Computed values

[r2SCAN] orthorhombic NaErGeO4 [Pnma]: elastic constant (C44) = 47.0 GPa, elastic constant (C55) = 55.4 GPa, elastic constant (C66) = 53.8 GPa
[r2SCAN] La3Rh3Zn [Cmcm]: elastic constant (C44) = 32.8 GPa, elastic constant (C55) = 3.7 GPa, elastic constant (C66) = 12.8 GPa
[r2SCAN] rhombohedral Pt-In compound Pt3In4 [R-3m]: elastic constant (C11) = 121 GPa, elastic constant (C12) = 104 GPa, elastic constant (C13) = 103 GPa, elastic constant (C33) = 170 GPa, elastic constant (C44) = 48.4 GPa, elastic constant (C14) = 6.5 GPa
[r2SCAN] NbCuZnIn [Pmmm]: elastic constant (C11) = 185 GPa, elastic constant (C12) = 103 GPa, elastic constant (C13) = 94.6 GPa, elastic constant (C22) = 212 GPa, elastic constant (C23) = 102 GPa, elastic constant (C33) = 214 GPa
[r2SCAN] trigonal Mg-Pd-Ag compound Mg3PdAg2 [P-3m1]: elastic constant (C11) = 140 GPa, elastic constant (C12) = 56.8 GPa, elastic constant (C13) = 43.7 GPa, elastic constant (C33) = 154 GPa, elastic constant (C44) = 27.4 GPa, elastic constant (C14) = -18.5 GPa
[r2SCAN] monoclinic AgPd2AuO4 (silver palladium gold oxide) [P2/m]: elastic constant (C46) = 2.7 GPa
[r2SCAN+rVV10] Cs2CuNbSe4 [Fddd]: elastic constant (C11) = 68.1 GPa, elastic constant (C12) = 17.5 GPa, elastic constant (C13) = 8.7 GPa, elastic constant (C22) = 24.8 GPa, elastic constant (C23) = 11.5 GPa, elastic constant (C33) = 27.3 GPa
[r2SCAN] tetragonal Pd-Ga-Bi compound Pd6GaBi [P4/mmm]: elastic constant (C11) = 203 GPa, elastic constant (C12) = 139 GPa, elastic constant (C13) = 135 GPa, elastic constant (C33) = 206 GPa, elastic constant (C44) = 63.2 GPa, elastic constant (C66) = 58.7 GPa